First-principles data

Q: What does r²SCAN ΔSCF on r²SCAN+rVV10 geometries give for a surface Ru atom (bonded to 9 Ru, and to O of the adsorbate; level with the adsorbate-free surface's top heavy atom; one of 2 alike) beside intact adsorbed Si(nPr)(OMe)3 on bare (0001)-oriented ruthenium surface (θ = 0.63 nm⁻²) (remark: its lab check passed, but had no case like this)?
A: The BE(Ru 3d5/2) relative to the Fermi edge with single-line experimental calibration is 279.78 eV, the ΔBE(Ru 3d5/2) vs. the substrate peak is -0.21 eV, the Ru 3d5/2 core-level shift excluding final-state screening, relative to the same line of the substrate is -0.15 eV and the final-state (screening) contribution to the Ru 3d5/2 binding energy shift from the substrate line is -0.06 eV.